formula, case, method, remark, charge state of the defect when the electrode sets the Fermi level [e], number of electrons transferred from the defect to the electrode (Bader), "H–Hf bond length, the shortest bond of the H atom [angstrom]", charge state of the H atom by Bader charge partitioning [e]
H on O's site in a stack of monoclinic HfO2(010) between TiN(001) electrodes with 7.5 more O per nm², "site in the monoclinic-phase HfO2 film with 3 Hf bonds, 10.0 Å from the electrode's outermost plane at interface 1, 9.4×10¹³ cm⁻²", HSE06, one site in one model, 1, 0.38, 2.120, -0.64